RPBE ΔSCF on r2SCAN+rVV10 geometries run on bare RuAl(110), surface Ru atom (bonded to 6 Al and 4 Ru, and to O of the adsorbate; level with the adsorbate-free surface's top heavy atom) beside reacted SiMe3(OMe) (split into C3H9OSi (on Al and Ru) and CH3 (on Al and Ru)), coverage 1.00 per nm² (remark: its lab check passed, but had no case like this; other products may be lower) finished: Ru 3d5/2 chemical shift referenced to the substrate's own Ru 3d5/2 line = -0.06 eV